Computed values

- zirconium monosilicide [Pm-3m, No. 221]: LAK (remark: doubtful: it includes the strain energy of another functional's geometry) enthalpy of formation -0.19 eV per atom [lab value: ZrSi (phase not stated): formation enthalpy = -147.8 kJ/mol]
- Cs3HF2 [P-3m1, No. 164]: HSE06 (remark: doubtful: it includes the strain energy of another functional's geometry) enthalpy of formation -1.86 eV per atom